Calculated properties

LAK on r2SCAN geometries run on amorphous InGaZnO4 of low density (4.75 g/cm³), In atom (neighbours O at 2.06, 2.11, 2.11, 2.20 and 2.23 Å; nearest metal Ga at 3.02 Å; 2.31 Å from the defect) at an O vacancy (charge +1; the missing O was bonded to 2 In and 1 Ga; nearest metals Ga at 1.7 Å, In at 2.3 Å, In at 2.3 Å, Ga at 3.3 Å and Zn at 3.3 Å) (remark: not checked against measurements; a learned potential made the glass; the isotropic part lacks core polarization; this form is never the stable one in HSE06) finished: isotropic hyperfine parameter a for In-115 = 203 MHz, ¹¹⁵In hyperfine coupling tensor principal component (smallest in magnitude) = 199 MHz, ¹¹⁵In A-tensor principal value (middle by absolute value) = 201 MHz, largest-magnitude eigenvalue of the In-115 hyperfine matrix = 210 MHz
LAK on r2SCAN geometries run on amorphous 1:1:2 indium-gallium-zinc oxide, In atom (neighbours O at 2.06, 2.07, 2.10, 2.30 and 2.34 Å; nearest metal Ga at 3.08 Å; 5.64 Å from the defect) at an O vacancy (charge +1; the missing O was bonded to 1 In and 2 Zn; nearest metals Zn at 2.0 Å, Zn at 2.3 Å, In at 2.3 Å, Ga at 3.3 Å and Ga at 3.5 Å) (remark: not checked against measurements; a learned potential made the glass; it may ionize in a larger cell; the isotropic part lacks core polarization; this form is never the stable one in HSE06) finished: isotropic hyperfine parameter a for In-115 = 117 MHz, ¹¹⁵In hyperfine coupling tensor principal component (smallest in magnitude) = 116 MHz, ¹¹⁵In A-tensor principal value (middle by absolute value) = 117 MHz, largest-magnitude eigenvalue of the In-115 hyperfine matrix = 118 MHz